Computed values

formula; symmetry; system; functional; remark; result; experimental value
monoclinic C8H7NO2; P2_1; -; GW (G0W0 from r2SCAN); -; calculated band gap 4.59 eV; -
tetragonal HfRhPdZn intermetallic; I-4m2; -; DFT (r2SCAN); -; calculated band gap 0.00 eV; -
tetragonal Ti10Mn8FeNi intermetallic; I4/mmm; -; DFT-PBEsol; -; lowest optical phonon at the zone centre (negative if imaginary) 54.97 cm⁻¹; -
monoclinic Cs2RbKCd4Sb4; C2/m; P = 4 GPa; DFT (LDA); -; calculated smallest direct gap 0.295 eV; -
trigonal Pt3ZrTeSe7; P3m1; -; r2SCAN+D3(BJ); -; "lattice constant a 3.775 Å; lattice constant c 22.15 Å; density 8.242 g/cm³; mean distance to the nearest neighbour 2.577 Å; shortest distance from Se to its first shell of neighbours 2.519 Å; longest distance from Se to its first shell of neighbours 2.693 Å"; -
PtAg3; Pm-3m; at 12 GPa; WC; doubtful: the k-mesh, or the interpolation on it, may be too coarse; "density of states within about 0.2 eV of the Fermi level 0.302 states/eV per atom; mean Fermi velocity 8.094 10⁵ m/s"; -
monoclinic Ca2Pt2GaSn3 intermetallic; Cm; -; PET-OMAD-S (machine-learned potential); -; bulk modulus 71 GPa; -
TaW3Te8; P-6m2; -; vdW-DF-C09; doubtful: it includes the strain energy of another functional's geometry; energy of formation -0.04 eV per atom; -
hexagonal ScPd6Sn2 intermetallic; P-62m; -; hybrid DFT (HSE06); -; calculated band gap 0.00 eV; -
tetragonal Fe2B; I4/mcm; -; DFT-PBEsol; -; net moment 1.12 μB per atom; saturation moment per atom = 1.27 μB (extrapolated to 0 K)
rhombohedral HgPb3Se2Te2; R3m; -; DFT (r2SCAN); -; volume 30.9 Å³ per atom; -
monoclinic cadmium iridium oxide (Cd2IrO4); P2/m; keeping the Mn2IrO4 lattice; DFT (r2SCAN); -; "mean distance to the nearest neighbour 2.068 Å; mean distance from the Cd site to its 6 nearest neighbours 2.236 Å"; -
tetragonal FeCoNi6 intermetallic; P4/mmm; -; WC; -; "density of states within about 0.2 eV of the Fermi level 1.338 states/eV per atom; spin polarisation near the Fermi level -77.83 %; largest spin moment on one atom 2.794 μB"; -
Y2ScInN4; I-4m2; -; DFT-PBEsol; -; energy of formation -1.37 eV per atom; -
tetragonal tungsten iron boride (W2FeB2); P4/mbm; -; DFT (LDA); doubtful; "magnetocrystalline anisotropy (positive for an easy axis) 0.117 meV/atom; magnetocrystalline anisotropy per volume (positive for an easy axis) 1.828 MJ/m³"; -
trigonal Ca3Zn2Ga intermetallic; P-3m1; (10-10) biaxial strain, ε = -0.5%; DFT-PBEsol; -; volume 23.4 Å³ per atom; -